Computed values

According to HSE06 hybrid DFT, Cu2MgRh4S8 (R-3m) has a calculated electronic band gap of 0.97 eV.
At the r2SCAN meta-GGA level, MgPdAu2 (I-4m2) shows a ΔHf of -0.50 eV/atom.
At the r2SCAN meta-GGA level, SrMg2PtZn (I4mm) shows a total DOS at the Fermi energy calculated with SOC of 0.44 per eV per atom.
At the r2SCAN meta-GGA level, Cs4Tl2O (R-3m) shows a ΔHf of -0.60 eV/atom.
According to r²SCAN+rVV10, CsCuMgS2 (Cmme) has an electron effective mass m* of 0.43 m₀.
According to r2SCAN meta-GGA, MnNi3Ga (C2/c) (remark: metallic, and in good metals electrons carry most of the heat) has a Pugh's ratio B/G of 2.88, a vl of 5.44 km s⁻¹, a transverse elastic wave velocity vt of 2.65 km s⁻¹, an average elastic wave velocity vm of 2.98 km s⁻¹, a Debye characteristic temperature of 392 K and a minimum phonon thermal conductivity of 1.2 W/(m K).
At the r²SCAN+rVV10 level, SrAg2AlSe4 (I222) shows an imaginary part of the interband dielectric function at 0.5 eV of 10, an imaginary part of the interband dielectric function at 0.75 eV of 8.3, an imaginary part of the interband dielectric function at 1 eV of 5.2, an imaginary part of the interband dielectric function at 1.25 eV of 3.9, an imaginary part of the interband dielectric function at 1.5 eV of 2.6 and an imaginary part of the interband dielectric function at 2 eV of 2.0.
At the r2SCAN meta-GGA level, Rh2GaP (P21/c) shows a ΔHf of -0.74 eV/atom.
At the r²SCAN+rVV10 level, C19H14NOPS (P-1) shows a ΔE_hull of 207 meV/atom, a cohesion energy of 5.27 eV/atom and a mass density of 1.41 g/cm3.
At the r2SCAN meta-GGA level, the 119Sn Mössbauer parameters of CrSnAsO6 (P42nm) shows a tin isomer shift referenced to SnO2 or CaSnO3 of 0.07 mm/s, a Mössbauer quadrupole splitting of tin of 0.41 mm/s, a principal component of the electric field gradient at the tin site of -4.63 ×10²¹ V/m² and an asymmetry parameter η of the Sn EFG tensor of 0.70.
According to r²SCAN+U, Np2O2Cl5 (C2/m) has a magnetization M of 0.56 μB per atom.
According to r2SCAN meta-GGA, LaTiTa3O11 (C2) has an electron effective mass m* of 6.50 m₀.